Sn3Ge3Se4Te2 (Cm) | vdW-DF2 (remark: doubtful: it includes the strain energy of another functional's geometry) | ΔEf -0.26 eV/atom
tantalum tin oxide (Ta2SnO6) (C2/c) | r2SCAN | ΔEf -2.74 eV/atom
LaYGe3 (Cmcm) | PET-MAD-S 1.6 (machine-learned potential) | ΔEf -0.85 eV/atom
intermetallic ZrScPd16 (C2/m) | PBEsol | ΔEf -0.42 eV/atom
ScHfTe4 (P2/m), sheet, 1 layer | rMS-RPBEl (remark: doubtful: it includes the strain energy of another functional's geometry) | ΔEf -0.92 eV/atom
Cs2ZnCl2F3 (Cmmm) | LDA | ΔEf -2.35 eV/atom
MnGeTe3 (R-3) | HSE06 (remark: doubtful: it includes the strain energy of another functional's geometry) | ΔEf -0.28 eV/atom
intermetallic Sc5AuCu4 (P4/mmm) | HSE06 (remark: doubtful: it includes the strain energy of another functional's geometry) | ΔEf -0.39 eV/atom
intermetallic RhSn4 (Ccce) | r2SCAN | ΔEf -0.21 eV/atom
As2OS2 (C2/m) | PBEsol+D3(BJ) (remark: doubtful: it includes the strain energy of another functional's geometry) | ΔEf -0.49 eV/atom
intermetallic Rh3CoRu3Ti (Pmm2) | PBEsol | ΔEf -0.11 eV/atom
2H-YCuO2 | r2SCAN | ΔEf -2.60 eV/atom